DFT results

3R-MoSSe
functional: PBE+D3(BJ)
bulk modulus: 60 GPa

monoclinic Au$_{7}$Cu (space group #12), under biaxial strain of +3% in the (100) plane, other dimensions fixed
functional: GGA-PBEsol
mean distance to the nearest neighbour: 2.837 Å
shortest distance from Au to its first shell of neighbours: 2.778 Å
longest distance from Au to its first shell of neighbours: 3.016 Å

orthorhombic NaLiGa$_{2}$Se$_{4}$ (space group #20), ε = +1.5% along [010], all other strain components zero
functional: r2SCAN+D3(BJ)-ATM
hole mass (harmonic mean over directions): 0.770 m_e

tetragonal NaLiBi$_{2}$Se$_{4}$ (space group #99)
functional: GGA-PBEsol
density: 6.224 g/cm³
mean distance to the nearest neighbour: 2.724 Å
lattice constant a: 4.131 Å
lattice constant c: 11.94 Å
mean distance from the Bi site to its first shell of neighbours: 2.834 Å

tetragonal CsO2 (space group I4/mmm), at 1.5 GPa
functional: GGA-PBE
resistivity times mean free path, ρλ (in the basal plane): 23.18 10⁻¹⁶ Ω m²
resistivity times mean free path, ρλ (along c): 8.056 10⁻¹⁶ Ω m²

hexagonal ordered MnSe$_{0.5}$Te$_{0.5}$ (space group #187)
functional: GGA-PBEsol
volume: 19 Å³ per atom

rhombohedral C (space group #166), under biaxial strain of +2.4% in the (0001) plane, other dimensions fixed
functional: rev-vdW-DF2
mean distance to the nearest neighbour: 1.458 Å
shortest distance from C to its first shell of neighbours: 1.458 Å
longest distance from C to its first shell of neighbours: 1.458 Å

trigonal Cu$_{2}$CdSnO$_{4}$ (space group #164), uniaxially strained by -2% along [1-100]
functional: GGA-PBEsol
spin polarisation near the Fermi level: -34.31 %
largest spin moment on one atom: 0.175 μB
uniaxial stress, positive in tension: -1.738 GPa

Cs2KCrO3 (space group P213)
functional: PBE+U
magnetic moment: 0.4 μB per atom

tetragonal ordered InAs$_{0.5}$Sb$_{0.5}$ (space group #115), +1% equibiaxial strain in (001)
functional: GGA-PBEsol
strain normal to the (001) plane: -1.251 %

Ti2CuAl (space group Cmmm), +2.4% uniaxial strain along [100]
functional: r2SCAN meta-GGA
lattice constant a: 5.529 Å
lattice constant b: 7.658 Å
lattice constant c: 2.868 Å
density: 5.095 g/cm³
mean distance to the nearest neighbour: 2.763 Å
shortest distance from Ti to its first shell of neighbours: 2.763 Å

cubic ordered Ge$_{0.125}$Sn$_{0.875}$ (space group #215)
functional: PW91
formation energy: 0.0 eV per atom